- SrGe2IBr5 [Cm, #8]: DFT (LDA) (remark: doubtful) mean electron effective mass 0.51 m_e
- ordered WS1.5Te0.5 [C2/m, #12], free-standing 2D crystal, 2-layer: rVV10 (remark: doubtful) mean electron effective mass 0.47 m_e
- CdBr2 [P63mc], sheet, 2 layers: HSE06+D3 mean electron effective mass 0.32 m_e
- RaCd2P2 [P-3m1, #164]: DFT-PBEsol mean electron effective mass 0.07 m_e
- Pb2GeBr6 [P-31m, #162], free-standing 2D crystal, 2-layer: DFT (LDA) mean electron effective mass 0.30 m_e
- CuCd2GaTe4 [I-42m, #121]: PBEsol+D3 mean electron effective mass 0.04 m_e
- Au2CdO4 [I41/a]: DFT-PBEsol mean electron effective mass 3.11 m_e
- Cs3TcO4 [I-42m, #121]: DFT-PBEsol mean electron effective mass 1.05 m_e
- ScSbTe3 [Pnma, #62]: DFT (r2SCAN) mean electron effective mass 0.52 m_e
- Lu2Sc2InN5 [C2, #5]: DFT-PBEsol (remark: doubtful) mean electron effective mass 0.30 m_e
- Sr2SiO4 [I4/mmm, #139]: hybrid DFT (HSE06) mean electron effective mass 0.53 m_e
- AuSnAs [C2, #5]: HISS (remark: doubtful) mean electron effective mass 0.27 m_e